crystal  space group  system  functional  work function φ [eV]
ScGeSe3  Cmc21  sheet, 1 layer  LDA  5.8